Calculated properties

Tl₂SnCl₆ (thallium hexachlorostannate) (Fm-3m), at 1 GPa / GLLB-SC / conduction-band effective mass 0.45 m_e
Cs₃SbAsBr₉ (P3m1) / TPSS / conduction-band effective mass 0.51 m_e
β-silicon tetrabromide, +1% biaxial strain in the (100) plane / DFT (LDA) / conduction-band effective mass 0.79 m_e
Au₄O₃S₃ (C2), +1% biaxial strain in the (001) plane / DFT (LDA) (remark: doubtful: the gap is so narrow that the bands may be inverted) / conduction-band effective mass 0.51 m_e